According to r²SCAN+rVV10, Fm-3m Pt(100) on Pnma CaSnO3(010) (remark: this method failed a lab check: work of separation) has a work of separation (WoS) of 2.05 J m⁻².